Calculated properties

Formula & Symmetry & Case & Theory & Remark & Result \\
\hline
SiH2Cl adsorbed on Co/Si-terminated CoSi(100) precovered with 8.5 Cl per nm² & - & 1.17 nm² cell & rev-vdW-DF2 & this method missed its lab check on clean surfaces; the surface itself rearranges; the layer rearranges into a higher form than its reference, and a lower one may exist & formation energy w.r.t. SiH$_{4}$(g) + HCl(g) + H$_{2}$(g) -0.57 eV; change in E$_{ads}$ with respect to the pristine surface (positive = less strongly bound) 1.71 eV \\
gaseous SnMe3(OSiMe3)⁻ & - & doublet, anion of: trimethyl(trimethylsiloxo)tin & ωB97X-D3(BJ) & the ion is at best metastable & Hirshfeld charge on Sn 0.34 e; lowest Hirshfeld charge on a single methyl ligand -0.29 e; highest signed partial charge on one Me ligand (Hirshfeld partitioning) -0.24 e; Hirshfeld charge on the trimethylsiloxo ligand -0.58 e; Hirshfeld spin population on the Sn atom 0.52; lowest methyl ligand spin population (Hirshfeld) 0.03 \\
oxygen vacancy in low-density amorphous InGaZnO$_{4}$ (4.75 g/cm³) & - & - & HISS + transition-state theory with r2SCAN prefactors & a learned potential made the glass; not checked against measurements & σ$_{Ea}$ of the defect diffusion coefficient over samples, charge +2, 100 to 400 °C 0.21 eV \\
regular Si-O bond near the interface of Al2O3 on Si(001) & - & 0.0 Å into the Si from interface 1, the upper (001) face of Si against Al2O3, total charge 0, reaction: Si-O + H2O → Si-OH + H-O & HSE06 & one path at one site in one model; the bonds that change differ from those named; not checked against measurements & energy barrier from the initial state to the transition state 2.15 eV; reverse reaction barrier 0.94 eV; ΔE = E$_{final}$ − E$_{initial}$ 1.21 eV \\
amorphous-phase In$_{2}$O$_{3}$ & - & In atom (neighbours O at 2.12, 2.15, 2.30, 2.31, 2.39 and 2.58 Å; H at 1.84 Å; nearest metal In at 3.14 Å; 1.84 Å from the defect) at interstitial H (charge -1; as H on metal; nearest metals In at 1.8 Å, In at 2.0 Å, In at 2.2 Å, In at 3.0 Å and In at 3.4 Å) & r2SCAN & not checked against measurements; a learned potential made the glass; usually not the lowest form at this charge; includes a lasting rearrangement of the glass; without the cell's charged background, about 0.2 eV higher per unit of positive charge; with the core hole its sign may differ & initial-state ΔBE(In 1s) vs. the In mean in the defect-free film 0.29 eV; initial-state ΔBE(In 1s) vs. the same atom without the defect -0.25 eV \\
gas-phase dissociative ionization e⁻ + NHEt → MeCH=NH⁺ + H + 2 e⁻ & - & parent molecule: ethylaminyl radical & r2SCAN-D4//ωB97X-D3(BJ) & not checked against measurements & thermodynamic energy threshold E$_{thr}$ at 0 K 10.44 eV \\
SiBr$_{2}$(CH$_{3}$)$_{2}$/W(110) adsorption system & - & - & detailed balance with unit sticking on rev-vdW-DF2 & this method missed its lab check on binding energies & log10(k$_{d}$/s⁻¹) for desorption at 200 °C 7.6; log10(k$_{d}$/s⁻¹) for desorption at 300 °C 9.1; log10(k$_{d}$/s⁻¹) for desorption at 400 °C 10.2 \\
amorphous SiO$_{2}$ slab bearing 4.1 surface Si-CH$_{3}$ groups per nm² & - & reaction RuO4 → RuO4* (with its Ru=O added across a bond of the surface's Si, which opens), supercell area 1.45 nm², p$_{gas}$ = 10 Pa & transition-state theory on rev-vdW-DF2//r2SCAN+rVV10 & this method missed its lab check on sticking probabilities; a lower, reacted state exists; may include the release of crowding strain; one patch of a glass that a learned potential made; the slab may have a lower form; with estimated vibrations & log10 of the surface reaction rate constant relative to the adsorbed state, k in s⁻¹, T = 250 °C -5.2 \\
a free-standing (001) film of 6 cation layers cut from polar orthorhombic (Pca21) Hf0.5Zr0.5O2 & - & polar axis c, Hf and Zr in alternate planes, with 2 × (F⁻ added on the positive face and O replaced by F on the negative face) per 26 Å² cell, faces named by its polarization as cut & r2SCAN+rVV10 & not checked against measurements; the film left that phase as it relaxed, and what it became depends on the search & effective co-ordination number of cation layer 1, counting inwards from the face with positive bound polarisation charge 5.9; effective co-ordination number of cation layer 2, counting inwards from the face with positive bound polarisation charge 6.7; effective co-ordination number of cation layer 3, counting inwards from the face with positive bound polarisation charge 6.7; effective co-ordination number of cation layer 4, counting inwards from the face with positive bound polarisation charge 6.7; effective co-ordination number of cation layer 5, counting inwards from the face with positive bound polarisation charge 6.7; effective co-ordination number of cation layer 6, counting inwards from the face with positive bound polarisation charge 5.9 \\
amorphous 4:1:1 indium-gallium-zinc oxide & - & O atom (bonded to 2 In and 1 Ga; 3.80 Å from the defect) at interstitial H (charge +1; as a hydroxyl; nearest metals Ga at 2.4 Å, In at 2.7 Å, In at 2.7 Å, Ga at 2.9 Å and Ga at 3.1 Å) & r2SCAN & not checked against measurements; a learned potential made the glass; without the cell's charged background, about 0.2 eV higher per unit of positive charge; with the core hole its sign may differ & initial-state ΔBE(O 1s) vs. the O mean in the defect-free film 0.38 eV; initial-state ΔBE(O 1s) vs. the same atom without the defect 0.27 eV \\
an isolated pair of neutral V and Rb atoms & - & lowest electronic state found, classical scattering by the repulsive part of the potential, by centre-of-mass energy & scalar-relativistic CCSD(T) & not checked against measurements; less sure, as one determinant describes the pair poorly & momentum-transfer cross section at 100 eV 4.11 Å²; momentum-transfer cross section at 300 eV 2.49 Å²; momentum-transfer cross section at 1000 eV 1.29 Å²; momentum-transfer cross section at 3000 eV 0.627 Å² \\
sinoite (Si$_{2}$ON$_{2}$) & - & Mg incorporated on the Si sublattice & HSE06 & - & ZPL position for electron capture by a center of charge -1 4.76 eV; relaxation energy E$_{rel}$ (electron capture, initial charge -1) 1.14 eV; mean phonon energy ħω for electron capture at q = -1 96 meV; lower limit of the Huang-Rhys parameter for electron capture at q = -1 11.9; classical barrier for electron capture by multiphonon emission at a center of charge -1 2.86 eV; photoluminescence peak energy for radiative recombination of a conduction-band electron with the defect in charge state -1 3.62 eV \\
an intermediate of the gas-phase ligand exchange Pt(CH3)2(cod) + AlH3 → PtH(CH3)(cod) + AlH2(CH3) & - & singlet, with both the old and the new bonds; cod: 1,5-cyclooctadiene & PW6B95-D3(BJ)//ωB97X-D3(BJ) & not checked against measurements & relative enthalpy at 298 K (vs. separated reactants) -86.0 kJ/mol \\
amorphous Al$_{2}$O$_{3}$ with 7.2 OH/nm² & - & inhibitor layer of butyl(dimethylamino)dimethylsilane (bound by SiMe2(nBu)(NMe2) + H* → SiC6H15* + C2H7N), surface cell area 1.11 nm², 0.9 molecules nm⁻² & r2SCAN+rVV10 & one patch of a glass that a learned potential made; the slab has a lower form & ⟨d(Si–O)⟩ for bonds to the surface 1.62 angstrom; mean charge of a molecule's largest adsorbed fragment from Bader analysis 0.83 e; change in cell dipole moment relative to the uninhibited surface, positive with the positive end outward -0.03 e Å \\
the aqueous oxidation of the Ge-Ge bond of GeH(GeH3)(SiH3)-GeH3 (a cluster model of SiGe) by peracetic acid & - & 3 further explicit waters, etchant at 1 mol/L, one-step oxidation & LC-ωPBE-D3(BJ)/SMD//B3LYP-D4 & this method missed its lab check; B3LYP-D4 and ωB97M-V disagree, so the saddle may be misplaced; ωB97M-V's barriers for Ge and SiGe are far above those from measured etch rates & largest free energy barrier at 25 °C measured from the reactants or any preceding minimum 182.2 kJ/mol; log10 of the Eyring rate constant per bond (s⁻¹) at 25 °C and 1 M etchant -19.1 \\
Mo/N-terminated β-Mo$_{2}$N(001) with adsorbed Mo(NH$_{3}$)(PF$_{3}$)$_{2}$ & - & - & optB88-vdW//rev-vdW-DF2 & the same calculation in rev-vdW-DF2 missed its lab check; some starts fell apart, so it may be short-lived & reaction energy of formation from solid molybdenum and the gases HF, PH$_{3}$, NH$_{3}$ and H$_{2}$ -5.91 eV \\
gas-phase reaction Al(N(CH3)2)2Cl → AlH(N(CH3)2)Cl + CH3NCH2 & - & - & ωB97M-V//PBE0-D3(BJ) & not checked against measurements & molar enthalpy of reaction at 298 K 166.1 kJ/mol \\
SrAlSi & No. 187 & r2SCAN lattice parameters and atomic positions & PBEsol + Boltzmann transport with a constant mean free path & not checked against measurements & orbital magnetoresistance with the field perpendicular to the current (three-axis average, field × mean free path = 100 T nm) 0.49 %; orbital magnetoresistance with the field perpendicular to the current (three-axis average, field × mean free path = 1000 T nm) 23 %; orbital magnetoresistance with field parallel to current (average of three axes, B times mean free path = 100 T nm) 0.29 %; orbital magnetoresistance with field parallel to current (average of three axes, B times mean free path = 1000 T nm) 14 % \\
splitting of an adsorbed Si$_{2}$ molecule into 2 Si adatoms on Ru(10$\bar{1}$5) & - & - & harmonic transition-state theory on RPBE//rev-vdW-DF2 & - & log10(k$_{rev}$/s⁻¹) at 300 °C, per site at unit coverages 4.4 \\
amorphous 1:3:6 indium-gallium-zinc oxide & - & O atom (bonded to 4 Zn; 3.83 Å from the defect) at an O vacancy (charge +2; the missing O was bonded to 1 Ga and 2 Zn; nearest metals Zn at 1.9 Å, Ga at 2.4 Å, Zn at 2.5 Å, Ga at 2.8 Å and Zn at 3.6 Å) & LAK on r2SCAN geometries & such values missed their lab check; a learned potential made the glass; the sign means little, as η is near 1 & nuclear quadrupole coupling constant C_Q of ¹⁷O -2.27 MHz \\
o-HfO$_{2}$ & No. 29 & interstitial H, overall spin moment 1 μB when the defect charge is 0, 0 μB when it is -1, metastable arrangement when it is 0 & HISS & one charge is never the lowest (negative U); from an extrapolated curve; such barriers missed their lab check, and real ones can be far lower & classical hole-capture energy barrier from the crossing of the configuration-coordinate curves, initial charge -1 0.28 eV \\
Pca2₁ Hf$_{0.5}$Zr$_{0.5}$O$_{2}$ with 6.25% Al on cation sites, compensated by vacancies on 1.56% of O sites & - & (001) film, 0% biaxial strain, one Hf$_{15}$Zr$_{15}$Al$_{2}$O$_{63}$ SQS, lowest-barrier unconstrained switching path found, 32 f.u. & r2SCAN+rVV10 & not checked against measurements; the saddle is unconfirmed & polarisation switching barrier 23.7 meV per formula unit \\
gaseous SiMe3(NiPr2) & - & name: (diisopropylamino)trimethylsilane & ωB97M-V without VV10//ωB97X-D3(BJ) & - & electric dipole moment 0.51 D \\
α-Si$_{3}$N$_{4}$ & - & Li incorporated on the Si sublattice, substitutional on Wyckoff letter c (multiplicity 6), nitrogen coordination number 4, mean neighbour distance 1.74 Å & G0W0@r2SCAN + r2SCAN relaxation energies & the host's gap may be too narrow; not converged with the cell's size; not checked against measurements & acceptor ionization energy (0/-1) 1.00 eV \\